1. 4H-SiC in P63mc, As on Si's site next to interstitial O, 4H polytype, charge -1, Cs symmetry: HSE06 at r2SCAN's lattice average distance between the defect O atom and 3 neighboring Si atoms 1.731 Å